At the HSE06 level, tetragonal O4 Sn2 Ti1 [#135] (temperature: 300) shows a κ_L along the highest-κ_L direction (BTE, HSE06, 300 K) of 4.55 W/m-K, a κ_L,avg (300 K, isotopically pure, BTE, HSE06) of 2.49 W/m-K, a four-phonon scattering fraction for heat-carrying phonons at 300 K (BTE, HSE06) of 15.8 %, a MFP below which phonons contribute 50% of κ_lat at 300 K (HSE06, BTE) of 11.0 nm, a BTE-calculated a-axis lattice thermal conductivity κ_L at T = 300 K at the HSE06 level of 1.42 W/m-K and a BTE-calculated LTC along the b axis at 300 K using HSE06 of 1.42 W/m-K.